Compound	Symmetry	Case	Theory	Remark	Result
Ni2CoSi6	Immm, no. 71	biaxially strained by +3% in the (001) plane, cell otherwise fixed	GGA-PBEsol	-	DOS near EF (about ±0.2 eV) 0.183 states/eV per atom; strain energy 26.54 meV/atom; average in-plane stress (tensile positive) 10.27 GPa
Mo2ZrCN2	I4/mmm	-	RPBE	doubtful: it includes the strain energy of another functional's geometry	enthalpy of formation -0.30 eV atom⁻¹
MoZrN2	P-6m2, no. 187	5 GPa	GGA-PBEsol	-	computed band gap Eg 0.00 eV
PbZnCu2S4	I-42m, no. 121	-	PET-OMAD-S (machine-learned potential)	without LO-TO splitting	highest phonon wavenumber at q = 0 (without LO–TO splitting) 310 cm-1
Mn2SrBaO6	P-6m2, no. 187	under uniaxial strain of +2.4% in the [1-100] direction, other dimensions fixed	r²SCAN	not the ground state	magnetization M 0.60 Bohr magnetons per atom
SbBN2	R3m, no. 160	-	rev-vdW-DF2	-	enthalpy of formation 0.27 eV atom⁻¹
Hf5VC4	P-3m1	-	PET-OMat-S (machine-learned potential)	-	atomic volume 14.5 Å3/atom
Ni3Te2	P21/m, no. 11	-0.5% (001) biaxial strain	GGA-PBEsol	-	longest Ni–neighbour distance in the first coordination sphere 2.691 Å; strain along the (001) plane normal 0.423 %